{"formula": "TaTiSr2O6", "sg": "No. 225", "case": "Sc_Sr defect, 1 in 8", "xc": "DFT-PBEsol", "remark": "doubtful: the cell's symmetry or starting geometry may have kept it from a lower structure", "substitution energy [eV]": 3.0}
{"formula": "Zn2HgCdTe4", "sg": "No. 8", "case": "Al_Hg defect, 1 in 4", "xc": "DFT-HSE06", "remark": "doubtful", "substitution energy [eV]": 0.6}
{"formula": "Mo3Ti", "sg": "No. 225", "case": "Ta_Ti defect, 1 in 8", "xc": "r²SCAN+SOC", "substitution energy [eV]": -0.1}
{"formula": "AgScSrTe3", "sg": "No. 11", "case": "Cd_Ag defect, 1 in 4", "xc": "PET-MAD-S 1.6 (machine-learned potential)", "substitution energy [eV]": -0.1}
{"formula": "Al2CS", "sg": "P-4m2", "case": "In substituting for Al, 1 in 16", "xc": "DFT-r2SCAN", "substitution energy [eV]": 1.7}
{"formula": "Ni3Co5Si4", "sg": "No. 6", "case": "Sb_Si defect (site 4 of 4), 1 in 8", "xc": "DFT (LDA)", "remark": "doubtful: it includes the strain energy of another functional's geometry", "substitution energy [eV]": 2.5}
{"formula": "Mo2Nb2C3", "sg": "No. 12", "case": "Hf_Nb defect, 1 in 8", "xc": "DFT-PBEsol", "substitution energy [eV]": -0.8}
{"formula": "Zr3Pt5", "sg": "P4/mmm", "case": "Ti substituting for Zr (14-fold site), 1 in 12", "xc": "r²SCAN+SOC", "remark": "doubtful: it includes the strain energy of another functional's geometry", "substitution energy [eV]": 0.5}
{"formula": "Pt2PdSrO6", "sg": "No. 65", "case": "Bi_Pd defect, 1 in 4", "xc": "DFT-HSE06", "remark": "doubtful: it includes the strain energy of another functional's geometry", "substitution energy [eV]": 1.0}
{"formula": "ZrTe", "case": "Se_Te defect in a sheet, 1 in 18", "xc": "DFT-PBEsol", "remark": "doubtful", "substitution energy [eV]": -0.7}
{"formula": "Al2CaBa2P4", "sg": "No. 2", "case": "Lu_Ca defect, 1 in 4", "xc": "PET-OMat-S (machine-learned potential)", "substitution energy [eV]": -0.5}
{"formula": "PdCs2H2", "sg": "No. 139", "case": "Rb_Cs defect, 1 in 10", "xc": "DFT-r2SCAN", "substitution energy [eV]": 0.1}
{"formula": "rock-salt NbC", "sg": "Fm-3m", "case": "Ag substituting for Nb, 1 in 16", "xc": "DFT-r2SCAN", "substitution energy [eV]": 6.3}
{"formula": "L12 Pt3Ti", "sg": "No. 221", "case": "Mo_Pt defect, 1 in 24", "xc": "rev-vdW-DF2", "remark": "doubtful", "substitution energy [eV]": 0.7}
{"formula": "Al4Y3Ge2", "sg": "No. 157", "case": "As_Ge defect, 1 in 6", "xc": "r²SCAN+SOC", "remark": "doubtful: it includes the strain energy of another functional's geometry", "substitution energy [eV]": -0.5}
{"formula": "Ca2Ga2O5", "sg": "Ima2", "case": "P substituting for O (6-fold site), 1 in 20", "xc": "DFT-PBEsol", "substitution energy [eV]": 6.7}
{"formula": "GaPt7Ca2Si3", "sg": "No. 119", "case": "Hf_Ca defect, 1 in 4", "xc": "r²SCAN+SOC", "remark": "doubtful: it includes the strain energy of another functional's geometry", "substitution energy [eV]": 0.7}
{"formula": "Al2W3Zr3C4", "sg": "No. 156", "case": "Nb_Zr defect (site 2 of 3), 1 in 12", "xc": "r²SCAN+SOC", "remark": "doubtful: it includes the strain energy of another functional's geometry", "substitution energy [eV]": 0.4}
{"formula": "Mn2Cl2BrI", "sg": "No. 8", "case": "In_Mn defect (next to 3 Br and 3 Cl), 1 in 8", "xc": "r²SCAN+rVV10", "substitution energy [eV]": 1.7}
{"formula": "Sr4GeTeI2", "sg": "P2/m", "case": "Sb substituting for Ge, 1 in 4", "xc": "DFT-r2SCAN", "substitution energy [eV]": -1.2}
{"formula": "Fe3MnSe4", "sg": "No. 111", "case": "P_Se defect, 1 in 16", "xc": "DFT-HSE06", "remark": "doubtful: it includes the strain energy of another functional's geometry", "substitution energy [eV]": 2.8}
{"formula": "Li4Cl3Br", "sg": "Pm-3m", "case": "Hg substituting for Li (next to 6 Cl), 1 in 16", "xc": "DFT-r2SCAN", "substitution energy [eV]": 4.4}
{"formula": "Zn4SnGeO8", "sg": "I-4m2", "case": "Bi substituting for Zn, 1 in 8", "xc": "DFT-HSE06", "remark": "doubtful: it includes the strain energy of another functional's geometry", "substitution energy [eV]": 3.6}
{"formula": "Cu2GeS3", "sg": "No. 44", "case": "Pb_Cu defect, 1 in 10", "xc": "vdW-DF2", "remark": "doubtful: it includes the strain energy of another functional's geometry", "substitution energy [eV]": 0.6}